Calculated properties

ordered Ta0.25Nb0.75O2 [#47], +0.5% (001) biaxial strain / DFT-r2SCAN / first-shell Ta bond distance (max.) 2.063 Å / perpendicular strain ε⊥ along the (001) normal -0.223 %
Ba2Ta2O7 [#74], +2.25% (010) biaxial strain / DFT-r2SCAN / first-shell Ta bond distance (max.) 2.065 Å / perpendicular strain ε⊥ along the (010) normal -2.012 %
Ta2O5 [#25], -0.5% [001] uniaxial strain / DFT-r2SCAN / first-shell Ta bond distance (max.) 2.397 Å / mean strain normal to the load axis 0.182 %
ordered Ta0.5Nb0.5P [#44], -1% (001) biaxial strain / DFT-PBE / first-shell Ta bond distance (max.) 2.532 Å / perpendicular strain ε⊥ along the (001) normal 0.969 %